Simulation summary

According to r²SCAN, K1 Nb2 O6 Rb1 (#123) has a formation energy from the elements of -2.69 eV/atom.
At the G₀W₀@r²SCAN (with r²SCAN's spin-orbit coupling added) level, Ag2 Ge1 Mg1 S4 (#82) shows a smallest vertical gap minus band gap by single-shot GW including spin-orbit effects of 0.00 eV.
At the r²SCAN level, N9 Sc5 Zn6 (#166) shows a calculated smallest direct band-gap energy Eg,dir of 1.31 eV.
According to r²SCAN+rVV10, Ba3MgIr2 (Cmcm) has a net magnetization of 0.00 μB per atom.